formula  case  theory  remark  result
amorphous SiO₂ functionalized with 4.1 Si-CH₃ groups per square nanometer  reaction Mo(CO)6 → MoC6O6(CH3)* (in which the surface's Si-C bond parts, with what it took from the surface in brackets), 1.45 nm² cell  HSE06-D3(BJ)//r²SCAN+rVV10  not checked against measurements; may include the release of crowding strain; one patch of a glass that a learned potential made; the slab may have a lower form  reaction energy (from the separated reactants to the adsorbed products) -0.01 eV
amorphous SiCN:H with a hydrogen content of 39 at.% (simulation cell Si₃₆N₂₂C₂₈H₅₄)  reaction Si-CH3 + H2 → Si-H + CH4 of one molecule with one Si-CH3 bond, at one 1.87 Å bond picked for a low transition state, with the attacked Si bonded to 2 N and 2 C, and the leaving C to 3 H and 1 Si at angles of 109°, 110° and 114° to the bond  rev-vdW-DF2 on r²SCAN+rVV10 geometries  the same calculation in r2SCAN+rVV10 missed its lab check on reaction energies; the glass is a bond-switching model  reaction energy (from the free gas and the empty glass, with the by-product removed to the gas, negative if favourable) -0.28 eV
elementary step CCC(ads) → C2(ads) + C(ads) on tetragonal MoSi₂(112) with Si termination  -  rev-vdW-DF2  not checked against measurements; the surface itself rearranges  reaction energy (each species adsorbed separately) 1.12 eV
bare Ru(0001)  reaction Ru(tmm)(CO)3 → C7H5O3Ru* + H* (by C-H scission; Ru(tmm)(CO)3 = tricarbonyl(trimethylenemethane)ruthenium) at a full inhibitor layer of pyridine (bound by pyridine → pyridine*; 2.5 per nm²), 1.57 nm² cell  rev-vdW-DF2//r²SCAN+rVV10  not checked against measurements; the inhibitors move aside, over an unknown barrier  reaction energy (from the separated reactants to the adsorbed products) -0.06 eV